[DFT-PBEsol] EuAuGe (Imm2): majority-spin plasma energy = 1.9 eV, Fermi-level DOS of majority-spin electrons = 0.53 per eV per atom, EPC constant λ (majority spin) = 0.23, majority-spin transport electron-phonon coupling constant = 0.24, Drude plasma energy ħω_p in the minority-spin channel = 2.0 eV, Fermi-level DOS of minority-spin electrons = 0.15 per eV per atom
[PBEsol+SOC] intermetallic HfRh4Zn2In (No. 123): Drude plasma energy = 3.5 eV, RMS Fermi speed = 0.62 ×10⁶ m/s, Allen–Dynes logarithmically averaged phonon energy = 15 meV, λ-weighted rms phonon frequency √⟨ω²⟩ = 18 meV, λ⟨ω²⟩ = 26 meV², phonon energy ħω where cumulative λ(ω) reaches λ/2 = 16 meV
[PBEsol+SOC] LaBiS (P4/nmm): ħω_p,a = 5.0 eV, c-axis plasma frequency = 1.2 eV
[DFT (r2SCAN)] G-phase Ti6Ni7Al16: Drude plasma energy = 2.4 eV, RMS Fermi speed = 0.33 ×10⁶ m/s, Allen–Dynes logarithmically averaged phonon energy = 17 meV, λ-weighted rms phonon frequency √⟨ω²⟩ = 24 meV, λ⟨ω²⟩ = 170 meV², phonon energy ħω where cumulative λ(ω) reaches λ/2 = 19 meV
[PBEsol+SOC] intermetallic Pt2Sn3 (No. 194): Drude plasma energy = 5.1 eV, RMS Fermi speed = 0.81 ×10⁶ m/s, N_↑(E_F) + N_↓(E_F) = 0.32 per eV per atom, electron-phonon coupling parameter λ_ep = 0.40, electron–phonon transport coupling constant λ_tr = 0.39, phonon energy at 50% of the integrated transport EPC strength λ_tr = 8.6 meV
[DFT (r2SCAN)] CaCu4In (F-43m): Drude plasma energy = 5.1 eV, RMS Fermi speed = 0.57 ×10⁶ m/s, N_↑(E_F) + N_↓(E_F) = 0.49 per eV per atom, electron-phonon coupling parameter λ_ep = 0.35, electron–phonon transport coupling constant λ_tr = 0.34, phonon energy at 50% of the integrated transport EPC strength λ_tr = 14 meV
[PBEsol+SOC] Sr7Bi3O2 (strontium bismuth oxide) (No. 139): ħω_p,a = 2.2 eV, c-axis plasma frequency = 1.4 eV
[PBEsol+SOC] ZrTa2N (zirconium tantalum nitride) (No. 129): ħω_p,a = 4.7 eV, c-axis plasma frequency = 3.2 eV